Computed values

Within RPBE//rev-vdW-DF2, the decomposition of surface-bound SiH(CH3)3 to surface-bound Si(CH3)3 and H on Ru(0001) with 5.9 coadsorbed CH3 per nm² (slab area 1.02 × 10⁻¹⁴ cm² per cell) (remark: an adsorbed state may be short-lived; the reactant is unbound in this method, so this means little) is found to have an Ea from the adsorbed reactant of 0.77 eV.
Within RPBE//rev-vdW-DF2, the reaction Rh(acac)(cod)* → Rh(cod)* + acac* on Rh(211) precovered with 1.1 acac per nm² (1.78 nm² cell, acac: acetylacetonate, cod: 1,5-cyclooctadiene) (remark: the barrier may be far too high, as the path may not begin at the reactant's lowest pose; the reactant is unbound in this method, so this means little) is found to have an Ea from the adsorbed reactant of 1.41 eV.
Within rev-vdW-DF2, the reaction Ir(EtCp)(CO)2* → Ir(EtCp)(CO)* + CO* on Ir(111) precovered with 1.9 (EtCp) per nm² (slab area 1.61 × 10⁻¹⁴ cm² per cell) (remark: this method missed its lab check on clean surfaces' barriers; an adsorbate's ring lies on the surface, and has nearly left its metal) is found to have an Ea from the adsorbed reactant of 0.33 eV.
the reaction SiH3N(CH3)2* → SiH2N(CH3)2* + H* on Si-terminated CoSi2(111) precovered with 4.0 (Cp) per nm² (slab area 1.49 × 10⁻¹⁴ cm² per cell) was studied in optB88-vdW//rev-vdW-DF2 (remark: the same calculation in rev-vdW-DF2 missed its lab check on clean surfaces' barriers; an adsorbed state may be short-lived; the layer has a lower arrangement that the search missed; the saddle has no imaginary mode on a rigid slab; the layer rearranges into a higher form than its reference, and a lower one may exist), where its Ea from the adsorbed reactant equals 1.31 eV.
the reaction AlH(N(CH3)2)2* → AlH(N(CH3)2)* + N(CH3)2* on Al/Cu-terminated θ-CuAl2(101) was studied in rev-vdW-DF2 (remark: this method missed its lab check), where its Ea from the adsorbed reactant equals 0.56 eV and its TS energy vs. gas-phase reactant equals -1.78 eV.
Within optB88-vdW//rev-vdW-DF2, the surface dissociation step COOH* + * → CO2* + H* on Al/Ru-terminated RuAl(110) (remark: the same calculation in rev-vdW-DF2 missed its lab check) is found to have an Ea from the adsorbed reactant of 0.99 eV.
H2_ad → 2 H_ad on Mo(321) with a preadsorbed O layer of 10.8 atoms nm⁻² (slab area 1.11 × 10⁻¹⁴ cm² per cell) was studied in RPBE//rev-vdW-DF2, where its Ea from the adsorbed reactant equals 0.21 eV.
the reaction CH3C(CH3)NCH* → CH3C(CH2)NCH* + H* on Ni/Si-terminated NiSi(010) (axes b < a < c) was studied in optB88-vdW//rev-vdW-DF2 (remark: the same calculation in rev-vdW-DF2 missed its lab check), where its Ea from the adsorbed reactant equals 0.86 eV.
Within rev-vdW-DF2, BHOC(CH3)(CHC(CH3)(O))(ads) → BOC(CH3)(CHC(CH3)(O))(ads) + H(ads) on Pt(111) (remark: this method missed its lab check; the saddle has no imaginary mode on a rigid slab) is found to have an Ea from the adsorbed reactant of 0.07 eV.
the reaction Al(CH3CH(CH2)CH3)Cl* → AlCl* + CH3CH(CH2)CH3* on Al/Cu-terminated η2-CuAl(001) (axes b < c < a) was studied in optB88-vdW//rev-vdW-DF2 (remark: the same calculation in rev-vdW-DF2 missed its lab check; the saddle has no imaginary mode on a rigid slab), where its Ea from the adsorbed reactant equals 0.57 eV.
Within optB88-vdW//rev-vdW-DF2, the elementary step Ta(CH3O)4(NH2)* → Ta(CH3OH)(CH3O)3(NH)* on the N termination of ε-TaN(10-11) (remark: the same calculation in rev-vdW-DF2 missed its lab check; a bond is so stretched that an adsorbate may be little more than its pieces) is found to have an Ea from the adsorbed reactant of 1.29 eV.
the decomposition of MoCl4* to MoCl3* + Cl* over silicon-terminated tetragonal MoSi2(112) with preadsorbed iodine (5.6 atoms/nm²) (slab area 1.24 × 10⁻¹⁴ cm² per cell) was studied in r2SCAN+rVV10//rev-vdW-DF2 (remark: the same calculation in rev-vdW-DF2 missed its lab check on clean surfaces' barriers; the surface itself rearranges; the layer rearranges into a higher form than its reference, and a lower one may exist; the barrier may be too high, as the path starts above the reactants' lowest state; the saddle has no imaginary mode on a rigid slab; the search may have missed a lower arrangement of the layer), where its Ea from the adsorbed reactant equals 0.77 eV.